Computed values

[RPBE//rev-vdW-DF2] the reaction cyclo[C(CC)CCCHCH]* → CHCHC(CC)CC* on Al/Ru-terminated RuAl(110): activation energy from the adsorbed reactant = 1.48 eV
[RPBE//rev-vdW-DF2] the reaction Ti(CH3)Cl3* → TiCl3* + CH3* on Al-terminated Al3Ti(110) precovered with 17.1 H per nm², 1.4 nm² cell (remark: the saddle has no imaginary mode on a rigid slab; the layer rearranges into a higher form than its reference, and a lower one may exist; the search may have missed a lower arrangement of the layer): activation energy from the adsorbed reactant = 0.51 eV
[optB88-vdW//rev-vdW-DF2] dissociation of adsorbed SiH3CH3 into adsorbed CH3 and SiH3 on the Si-terminated Mo5Si3(110) surface (remark: the same calculation in rev-vdW-DF2 missed its lab check; it probably has a faster way to split): activation energy from the adsorbed reactant = 1.85 eV, apparent activation barrier, referenced to the gas-phase reactant = 0.70 eV
[rev-vdW-DF2] formation of Ta(NH)* and (CH3)3CNH2* from Ta((CH3)3CNH2)(NH)* on the N-terminated (10-11) facet of ε-phase TaN (remark: this method missed its lab check): activation energy from the adsorbed reactant = 1.22 eV
[r²SCAN+rVV10//rev-vdW-DF2] the reaction Si3H8* → SiH3SiH2* + SiH3* on Si-terminated IrSi(011) (axes b < a < c) precovered with 8.9 Cl per nm², 1.57 nm² cell (remark: the same calculation in rev-vdW-DF2 missed its lab check on clean surfaces' barriers; only an estimate, as no saddle converged): activation energy from the adsorbed reactant = 2.80 eV, reverse activation barrier from the separately adsorbed products = 5.52 eV, apparent activation barrier, referenced to the gas-phase reactant = 2.44 eV
[rev-vdW-DF2] reaction Sc(acac)3* → Sc(acac)2* + acac* on Al/Sc-terminated Al3Sc(111) precovered with 3.4 C2H5 per nm², 2.03 nm² cell, acac: acetylacetonate (remark: this method missed its lab check on clean surfaces' barriers; the layer rearranges into a higher form than its reference, and a lower one may exist; DFT didn't follow the whole path): activation energy from the adsorbed reactant = 0.85 eV
[RPBE//rev-vdW-DF2] fragmentation of surface-bound SiH3CH3 into CH3 and SiH3 adsorbates on Si-terminated Mo3Si(110) after preadsorption of 5.9 × 10¹⁴ I atoms/cm², 1.35 nm² of surface per periodic cell (remark: the layer rearranges into a higher form than its reference, and a lower one may exist; the reactant is unbound in this method, so this means little): activation energy from the adsorbed reactant = 2.48 eV
[optB88-vdW//rev-vdW-DF2] reaction Cu(hfac)(cod)* → Cu(CF3C(O)CC(CF3)O)(cod)* + H* on Al/Cu-terminated θ-CuAl2(101), cod: 1,5-cyclooctadiene, hfac: hexafluoroacetylacetonate (remark: the same calculation in rev-vdW-DF2 missed its lab check; the surface itself rearranges; the barrier may be too low, as DFT didn't follow the whole path; a much lower path may exist; it probably has a faster way to split): activation energy from the adsorbed reactant = 1.96 eV, apparent activation barrier, referenced to the gas-phase reactant = -0.72 eV
[optB88-vdW//rev-vdW-DF2] TaCl* decomposition into Ta* and Cl* on the Al-terminated (110) surface of Al3Ta precovered with 2.9 I atoms per nm², 1.4 nm² of surface per periodic cell (remark: the same calculation in rev-vdW-DF2 missed its lab check on clean surfaces' barriers; an adsorbed state may be short-lived): activation energy from the adsorbed reactant = 0.40 eV, reverse activation barrier from the separately adsorbed products = 0.29 eV
[rev-vdW-DF2] reaction Rh(Cp)* → Rh* + (Cp)* on Rh(100) (remark: this method missed its lab check): activation energy from the adsorbed reactant = 0.63 eV
[optB88-vdW//rev-vdW-DF2] H loss from cyclo[C(CH3)CCCHCH(O)]* to the surface, giving cyclo[C(CH2)CCCHCH(O)]* + H*, on Ir(100) (remark: the same calculation in rev-vdW-DF2 missed its lab check): activation energy from the adsorbed reactant = 0.82 eV
[r²SCAN+rVV10//rev-vdW-DF2] reaction Ti(CH3CH(CH3)O)4* → Ti(CH3CH(CH3)O)3(CH3C(CH3)O)* + H* on Si/Ti-terminated C54-TiSi2(131) (axes a < b < c) (remark: the same calculation in rev-vdW-DF2 missed its lab check): activation energy from the adsorbed reactant = 1.29 eV, apparent activation barrier, referenced to the gas-phase reactant = -2.71 eV
[r²SCAN+rVV10//rev-vdW-DF2] the reaction CHN(CH)CHCHN* → CHN(C)CHCHN* + H* on Co/Si-terminated CoSi2(110) (remark: the same calculation in rev-vdW-DF2 missed its lab check): activation energy from the adsorbed reactant = 0.94 eV
[r²SCAN+rVV10//rev-vdW-DF2] the reaction SiCl2N(C(CH3)(NCH(CH3)2))(CH(CH3)2)* → iPr-amd* + SiCl2* on Ni/Si-terminated NiSi(010) (axes b < a < c), iPr-amd: N,N'-diisopropylacetamidinate (remark: the same calculation in rev-vdW-DF2 missed its lab check; the surface itself rearranges): activation energy from the adsorbed reactant = 0.64 eV
[rev-vdW-DF2] dissociation of adsorbed MoCl4 into adsorbed MoCl3 and Cl on NH-precovered Mo(110) (7.1 NH per nm²), 1.12 nm² of surface per periodic cell (remark: this method missed its lab check on clean surfaces' barriers; the layer rearranges into a higher form than its reference, and a lower one may exist; it may split as it lands; the layer has a lower arrangement that the search missed; the search may have missed a lower arrangement of the layer): activation energy from the adsorbed reactant = 0.31 eV
[r²SCAN+rVV10//rev-vdW-DF2] adsorbed Ru(acac)2(CO)2 → adsorbed Ru(acac)(CO)2 + adsorbed acac on Ru(0001) pre-covered by NH at 5.7 nm⁻², 1.59 nm² cell, acac: acetylacetonate (remark: the same calculation in rev-vdW-DF2 missed its lab check on clean surfaces' barriers; DFT didn't follow the whole path): activation energy from the adsorbed reactant = 0.96 eV
[r²SCAN+rVV10//rev-vdW-DF2] NbBr5* → NbBr4* + Br* on H-precovered, Si-terminated NbSi2(10-12) (9.8 H/nm²), 1.53 nm² of surface per periodic cell (remark: the same calculation in rev-vdW-DF2 missed its lab check on clean surfaces' barriers; the surface itself rearranges; the layer rearranges into a higher form than its reference, and a lower one may exist; it may split as it lands): activation energy from the adsorbed reactant = 0.12 eV
[optB88-vdW//rev-vdW-DF2] CH3C* → CH3* + C* step on the mixed Mo/Si-terminated (110) surface of tetragonal MoSi2 (remark: the same calculation in rev-vdW-DF2 missed its lab check): activation energy from the adsorbed reactant = 1.84 eV
[r²SCAN+rVV10//rev-vdW-DF2] the reaction SiH3CH3* → CH3* + SiH3* on Co/Si-terminated CoSi(100) precovered with 0.6 iPr-dad per nm², 1.56 nm² cell, iPr-dad: 1,4-diisopropyl-1,4-diazabutadiene (remark: the same calculation in rev-vdW-DF2 missed its lab check on clean surfaces' barriers; the energy of spin polarization is rev-vdW-DF2's; an adsorbed state may be short-lived; it may split as it lands; the barrier may be too high, as the path starts above the reactants' lowest state; the slab's lower magnetic state isn't used): activation energy from the adsorbed reactant = 1.42 eV
[rev-vdW-DF2] AlClF2_ads → AlF2_ads + Cl_ads on aluminum-terminated NiAl(100) (remark: this method missed its lab check): activation energy from the adsorbed reactant = 0.28 eV, apparent activation barrier, referenced to the gas-phase reactant = -2.44 eV
[RPBE//rev-vdW-DF2] reaction Ti(CH3NCH2)(N(CH3)2)Cl2* → Ti(N(CH3)2)Cl2* + CH3NCH2* on Si/Ti-terminated Ti5Si3(0001) (remark: the program warned about an electronic state): activation energy from the adsorbed reactant = 0.06 eV
[optB88-vdW//rev-vdW-DF2] the reaction Co(CO)3(NO)* → Co(CO)2(NO)* + CO* on Al/Co-terminated CoAl(110) precovered with 4.4 H per nm², 0.91 nm² cell (remark: the same calculation in rev-vdW-DF2 missed its lab check on clean surfaces' barriers): activation energy from the adsorbed reactant = 0.31 eV, apparent activation barrier, referenced to the gas-phase reactant = -2.59 eV, transition-state energy relative to that on the clean surface, both referenced to the gas phase = 0.06 eV
[optB88-vdW//rev-vdW-DF2] reaction hfac* → CF3C(O)CC(CF3)O* + H* on Al/Cu-terminated η2-CuAl(001) (axes b < c < a), hfac: hexafluoroacetylacetonate (remark: the same calculation in rev-vdW-DF2 missed its lab check; a much lower path may exist): activation energy from the adsorbed reactant = 1.91 eV
[RPBE//rev-vdW-DF2] dissociation of SiClF3* into SiClF2* and F* on the Si-terminated HfSi(210) surface (lattice parameters b < c < a) (remark: DFT didn't follow the whole path; the reactant is unbound in this method, so this means little): activation energy from the adsorbed reactant = 0.43 eV
[rev-vdW-DF2] the reaction MoO2NBr* → MoO2Br* + N* on Mo/N-terminated β-Mo2N(001) (remark: this method missed its lab check): activation energy from the adsorbed reactant = 0.92 eV
[rev-vdW-DF2] elementary step *SiHI2 → *SiHI + *I over Sc/Si-terminated ScSi(010) (lattice parameters ordered c < a < b) (remark: this method missed its lab check; the saddle has no imaginary mode on a rigid slab; a reactant or product has no intact minimum; further bonds break past the saddle): activation energy from the adsorbed reactant = 0.01 eV
[RPBE//rev-vdW-DF2] RhCl3(ad) → RhCl2(ad) + Cl(ad) on Al/Rh-terminated RhAl(110) precovered with 15.8 × 10¹⁴ Rh atoms/cm², 1.01 nm² of surface per periodic cell (remark: the surface itself rearranges; it may split as it lands): activation energy from the adsorbed reactant = 0.09 eV
[optB88-vdW//rev-vdW-DF2] the reaction SiH2Cl2* → SiH2Cl* + Cl* on Si-terminated PtSi(011) (axes b < a < c) precovered with 17.7 Pt per nm², 1.58 nm² cell (remark: the same calculation in rev-vdW-DF2 missed its lab check on clean surfaces' barriers; an adsorbed state may be short-lived; it may split as it lands; the path may rise further; only an estimate, as no saddle converged; further bonds break past the saddle): activation energy from the adsorbed reactant = 0.10 eV